r²SCAN+rVV10//rev-vdW-DF2 run on the reaction SiH2Cl* → SiHCl* + H* on Si-terminated tetragonal WSi2(112) (remark: the same calculation in rev-vdW-DF2 missed its lab check) finished: activation barrier from the adsorbed reactant = 0.57 eV
RPBE//rev-vdW-DF2 run on dissociation of adsorbed AlH(N(CH3)2) into adsorbed AlH and adsorbed N(CH3)2 on W(110) finished: activation barrier from the adsorbed reactant = 0.66 eV
r²SCAN+rVV10//rev-vdW-DF2 run on the reaction CH3CH2CH2* → CH3CH2CH* + H* on Si-terminated tetragonal MoSi2(112) (remark: the same calculation in rev-vdW-DF2 missed its lab check; the barrier may be too low, as DFT didn't follow the whole path) finished: activation barrier from the adsorbed reactant = 1.48 eV
optB88-vdW//rev-vdW-DF2 run on the reaction HfCl2* → HfCl* + Cl* on Hf/N-terminated HfN(100) (remark: the same calculation in rev-vdW-DF2 missed its lab check) finished: activation barrier from the adsorbed reactant = 1.24 eV
rev-vdW-DF2 run on the reaction AlH(CH3)Cl* → AlH(CH3)* + Cl* on Al/Ni-terminated NiAl(110) (remark: this method missed its lab check) finished: activation barrier from the adsorbed reactant = 0.56 eV, energy of the transition state relative to the gas-phase reactant = -1.38 eV
rev-vdW-DF2 run on reaction Ti(N(CH3)2)Cl2* → Ti(N(CH3)2)Cl* + Cl* on Al-terminated Al3Ti(110) (remark: this method missed its lab check) finished: activation barrier from the adsorbed reactant = 0.45 eV
r²SCAN+rVV10//rev-vdW-DF2 run on the reaction BH3* → BH2* + H* on Mo(321) (remark: the same calculation in rev-vdW-DF2 missed its lab check) finished: activation barrier from the adsorbed reactant = 0.03 eV, energy of the transition state relative to the gas-phase reactant = -3.09 eV
optB88-vdW//rev-vdW-DF2 run on CH2* dissociation into CH* and H* on the Si-terminated C49-TiSi2(021) surface (a < c < b) (remark: the same calculation in rev-vdW-DF2 missed its lab check) finished: activation barrier from the adsorbed reactant = 0.82 eV
RPBE//rev-vdW-DF2 run on CH3N(C)CH2CNCH2* → CH3N(C)CH2CNCH* + H* on Co(0001) finished: activation barrier from the adsorbed reactant = 0.65 eV
optB88-vdW//rev-vdW-DF2 run on the reaction CO* → C* + O* on Si-terminated Mo3Si(110) (remark: the same calculation in rev-vdW-DF2 missed its lab check; a much lower path may exist) finished: activation barrier from the adsorbed reactant = 2.04 eV, energy of the transition state relative to the gas-phase reactant = 0.38 eV
optB88-vdW//rev-vdW-DF2 run on Ti(HCl)(NH)(ads) → Ti(NH)(ads) + HCl(ads) on mixed-terminated (N/Ti) TiN(100) (remark: the same calculation in rev-vdW-DF2 missed its lab check; freeing the products takes more than this barrier; only an estimate, as no saddle converged; a reactant or product has no intact minimum; further bonds break past the saddle) finished: activation barrier from the adsorbed reactant = 0.32 eV
optB88-vdW//rev-vdW-DF2 run on reaction Ta(N(CH3)2)(NH2)* → Ta(HN(CH3)2)(NH)* on N-terminated ε-TaN(10-11) (remark: the same calculation in rev-vdW-DF2 missed its lab check) finished: activation barrier from the adsorbed reactant = 1.70 eV
r²SCAN+rVV10//rev-vdW-DF2 run on Al(CH3)F(ads) → AlF(ads) + CH3(ads) on mixed-terminated (Al/Ir) IrAl(110) (remark: the same calculation in rev-vdW-DF2 missed its lab check) finished: activation barrier from the adsorbed reactant = 0.85 eV
r²SCAN+rVV10//rev-vdW-DF2 run on CH3NCH(ads) → CH3N(ads) + CH(ads) on mixed-terminated (Al/Rh) RhAl(110) (remark: the same calculation in rev-vdW-DF2 missed its lab check) finished: activation barrier from the adsorbed reactant = 1.60 eV
optB88-vdW//rev-vdW-DF2 run on dissociation step *CH3C(C)OH → *CH3CC + *OH on the (0001) facet of Ru (remark: the same calculation in rev-vdW-DF2 missed its lab check) finished: activation barrier from the adsorbed reactant = 0.59 eV
RPBE//rev-vdW-DF2 run on dissociation of adsorbed CH2 into CH* and H* on Si-terminated TaSi2(10-12) (remark: the surface itself rearranges) finished: activation barrier from the adsorbed reactant = 0.54 eV
optB88-vdW//rev-vdW-DF2 run on dissociation step *SiCl3CH3 → *CH3 + *SiCl3 on the (111) facet of Ir (remark: the same calculation in rev-vdW-DF2 missed its lab check; only an estimate, as no saddle converged) finished: activation barrier from the adsorbed reactant = 0.68 eV, energy of the transition state relative to the gas-phase reactant = 0.07 eV
r²SCAN+rVV10//rev-vdW-DF2 run on the reaction Mo(NH2)Br* → MoBr* + NH2* on Mo/N-terminated β-Mo2N(001) (remark: the same calculation in rev-vdW-DF2 missed its lab check; the program warned about an electronic state) finished: activation barrier from the adsorbed reactant = 1.16 eV
rev-vdW-DF2 run on elementary step IrCl(CO)2* → Ir(CO)2* + Cl* on the Si-terminated (011) surface of IrSi (axes b < a < c) (remark: this method missed its lab check) finished: activation barrier from the adsorbed reactant = 0.60 eV
optB88-vdW//rev-vdW-DF2 run on reaction SiBr4* → SiBr3* + Br* on Si-terminated ZrSi2(021) (axes c < a < b) (remark: the same calculation in rev-vdW-DF2 missed its lab check) finished: activation barrier from the adsorbed reactant = 0.12 eV, energy of the transition state relative to the gas-phase reactant = -0.49 eV
optB88-vdW//rev-vdW-DF2 run on CH3NCCH2(ads) → CH3N(ads) + CH2C(ads) on mixed-terminated (Al/Sc) Al3Sc(111) (remark: the same calculation in rev-vdW-DF2 missed its lab check) finished: activation barrier from the adsorbed reactant = 0.98 eV, energy of the transition state relative to the gas-phase reactant = -1.62 eV
rev-vdW-DF2 run on CHCCHO* → CHCCH* + O* on Cu(111) (remark: this method missed its lab check) finished: activation barrier from the adsorbed reactant = 1.73 eV, energy of the transition state relative to the gas-phase reactant = -0.04 eV
RPBE//rev-vdW-DF2 run on the reaction CH3CH* → CH3C* + H* on Si-terminated Mo5Si3(110) finished: activation barrier from the adsorbed reactant = 0.62 eV
r²SCAN+rVV10//rev-vdW-DF2 run on dissociation of adsorbed CH3CH(CH3)NCCH2 into CH3C(CH3)NCCH2* and H* on Si-terminated NiSi2(111) (remark: the same calculation in rev-vdW-DF2 missed its lab check) finished: activation barrier from the adsorbed reactant = 0.91 eV, energy of the transition state relative to the gas-phase reactant = -1.56 eV